First-principles data

DD-RSH-CAM with spin-orbit coupling gives Li3Cu2Al5S10 in P21 a computed excess of the smallest direct bandgap over the fundamental bandgap at the DD-RSH-CAM level of 0.00 eV.
DFT (PBEsol) predicts that KHf2S4 in P21/m has a magnetic moment of 0.00 μB/atom.
hybrid DFT (HSE06) predicts that GaAlO3 in R3c has a magnetic moment of 0.00 μB/atom.
DFT (r2SCAN) gives Ti$_{15}$W$_{17}$ in No. 225 a bulk modulus B$_{0}$ of 207 GPa.
the study of a defect (r2SCAN, against HSE06's band edges, with one trapped carrier's self-interaction removed) gives the point defect N$_\text{O}$ in Na$_{2}$TlVO$_{4}$ in No. 121 a mid-gap defect formation energy in the most favourable chemical-potential limit of 2.74 eV and an acceptor PL peak energy of 1.92 eV.
r2SCAN+U+rVV10 gives the (001) surface of CuReO4 in P21/c an ionization potential (IP) of 5.81 eV.
DFT (r2SCAN) gives the (031) facet of Hf$_{2}$Ta$_{4}$Rh$_{7}$Sb$_{7}$ in No. 1 (remark: may be polar) a γ$_{surf}$ of 1.78 J/m².
As measured, InSe (R3m) has a density of 5.59 g/cm³ (rhombohedral). r2SCAN+rVV10 predicts that gamma-indium(II) selenide in No. 160 has a ρ$_{calc}$ of 5.47 g cm⁻³, a decomposition energy ΔE$_{d}$ (compound minus competing phases) of -42 meV per atom and a crystal binding energy relative to isolated atoms of 3.33 eV atom⁻¹.
hybrid DFT (HSE06) gives MgHgZn$_{2}$Te$_{4}$ in No. 121 a computed smallest direct gap of 1.88 eV and a computed band gap with SOC of 1.58 eV.
r2SCAN+rVV10 predicts that the (11$\bar{2}$0) facet of PtTe$_{6}$ in No. 148 has a work function of 4.82 eV.
DFT (r2SCAN) predicts that LiZn$_{2}$AlS$_{4}$ in No. 7 has an atomic volume of 19.6 A^3/atom.
DFT (r2SCAN) predicts that Ti$_{2}$GeN$_{4}$ in No. 227 has a bulk modulus B$_{0}$ of 251 GPa.
r2SCAN+U gives Ba$_{8}$Cu$_{4}$(AsO$_{4}$)$_{7}$(PO$_{4}$) in No. 6 a bulk modulus B$_{0}$ of 60 GPa.
DFT (r2SCAN) predicts that Li$_{2}$GdSiO$_{3}$N in No. 8 (remark: the magnetic order is undecided) has a magnetic moment of 0.00 μB/atom.
DFT (r2SCAN) gives ReRuB$_{3}$ in No. 186 a magnetic moment of 0.00 μB/atom.
r2SCAN+rVV10 gives Cd$_{2}$TeS in No. 156 a bulk modulus B$_{0}$ of 50 GPa.